[r2SCAN] Y2NiSn2 in C2/m: ρλ along the worst axis = 33.2 ×10⁻¹⁶ Ω m², charge-current spin polarization Pj = 15 %
[r2SCAN] La2PtCu in P21/m: ρλ along the worst axis = 16.3 ×10⁻¹⁶ Ω m²
[r2SCAN] V5W2Ir in I4/mmm: ρλ along the worst axis = 12.7 ×10⁻¹⁶ Ω m²
[r2SCAN] ScIr2Ga3 in Cmcm: ρλ along the worst axis = 19.9 ×10⁻¹⁶ Ω m²
[r2SCAN] La3Co2Ni7 in R-3m: ρλ along the worst axis = 52.7 ×10⁻¹⁶ Ω m²
[r2SCAN] HfV4Ru5 in P4/mmm: ρλ along the worst axis = 36.0 ×10⁻¹⁶ Ω m²
[r2SCAN] Gd5Sn3 in P63/mcm: ρλ along the worst axis = 155 ×10⁻¹⁶ Ω m², charge-current spin polarization Pj = 67 %
[r2SCAN] YNi2B2 in C2/c: ρλ along the worst axis = 25.5 ×10⁻¹⁶ Ω m²
[r2SCAN] Sr2Pd6BAs in R-3m: ρλ along the worst axis = 28.5 ×10⁻¹⁶ Ω m²
[r2SCAN] Ca2AuZn2 in C2/m: ρλ along the worst axis = 33.1 ×10⁻¹⁶ Ω m²
[r2SCAN] SrCuAg in P-6m2: ρλ along the worst axis = 22.3 ×10⁻¹⁶ Ω m²
[r2SCAN] SrPtSi2 in Cmcm: ρλ along the worst axis = 41.4 ×10⁻¹⁶ Ω m²
[r2SCAN] Zr3Ir2CuAl3 in P-62m: ρλ along the worst axis = 73.4 ×10⁻¹⁶ Ω m²
[r2SCAN] Ti2Ni2Pd2InAl in P-4m2: ρλ along the worst axis = 11.8 ×10⁻¹⁶ Ω m²
[r2SCAN] LaCu2In2 in C2/m: ρλ along the worst axis = 17.9 ×10⁻¹⁶ Ω m²
[r2SCAN] Fe2Co3Pt in P-1: ρλ along the worst axis = 12.2 ×10⁻¹⁶ Ω m², charge-current spin polarization Pj = 69 %